According to optB88-vdW, BiSbS3 (C2) ((001) plane strained biaxially by +3%, remaining dimensions unchanged) has a calculated smallest direct gap of 1.305 eV.
At the PBEsol level, Ta6ZrC7 (R-3m) (+1% [0001] uniaxial strain) shows a mean transverse strain of -0.257 %.
According to PET-OMat-S (machine-learned potential), In3La (Pm-3m) has a volume of 27.6 Å³ per atom.
At the rev-vdW-DF2 level, SnZr2WS8 (Pm) (4 GPa) shows a volume of 20.3 Å³ per atom.
According to PET-MAD-S 1.6 (machine-learned potential), ordered Ge0.25Si0.75O2 (C2/m) has a volume of 8.2 Å³ per atom.
At the SevenNet-l3i5 (machine-learned potential) level, TiTaO4 (P-4m2) shows a formation energy of -2.74 eV per atom.
According to PBEsol, NbN (Fm-3m) (remark: doubtful: it includes the strain energy of another functional's geometry) has a formation energy of -1.19 eV per atom. Experiment gives NbN (phase not stated) a formation enthalpy of -56.2 kcal/mol (298 K).
At the SevenNet-l3i5 (machine-learned potential) level, Al3PAsSb (Cm) shows a bulk modulus of 62 GPa.